Task: estimate the PBEsol on r2SCAN+rVV10 geometries result for a wurtzite Al0.67Sc0.33N(0001) capacitor with short-circuited Mo(110) electrodes (8 cation planes thick, ordered alloy with zigzag chains of the rarer cation, bcc Mo strained to fit the film, abrupt single-domain model, with Nb in place of the metal of the electrode's first plane at its top interface, polarized away from the top interface) (remark: not checked against measurements).
Answer: through-thickness electric field in the film (positive along P, negative against it) 4.0 MV/cm